Computed values

Q: What does r²SCAN + SOC give for LuRuB2 (Pnma) (r2SCAN structure, axes b < a < c)?
A: The a-axis ρ₀λ figure of merit in the constant-mean-free-path approximation is 25.1 ×10⁻¹⁶ Ω m², the ρ₀λ product along b (constant mean free path approximation) is 22.0 ×10⁻¹⁶ Ω m², the ρ₀λ product along c (constant mean free path approximation) is 25.5 ×10⁻¹⁶ Ω m² and the ρλ product (constant mean free path, from the direction-averaged conductivity) is 24.1 ×10⁻¹⁶ Ω m².